Relaxed structures from a DFT study of the gas-phase protolysis NbCl4F + HF → NbCl3F2 + HCl

They can include metastable forms and fragments. Learned potentials proposed many of the starting structures.

The reactants' complex (4 Cl, 2 F, 1 H and 1 Nb atoms, singlet), relaxed in ωB97X-D3(BJ):
8
pbc="F F F"
Nb 0.318 0.211 -0.457
Cl 2.021 0.786 -1.765
Cl 1.406 -0.94 1.277
Cl 0.242 2.033 0.939
Cl -1.495 0.998 -1.588
F -0.059 -1.477 -1.126
F -1.474 -0.58 1.036
H -0.958 -1.03 1.684
